Calculated properties

beta-FeSi2, share: 5; HSE06 with 5% exact exchange; HSE06 bandgap (5% HF exchange) 0.86 eV [measured: band gap = 0.85 eV (orthorhombic β, 298 K, direct)]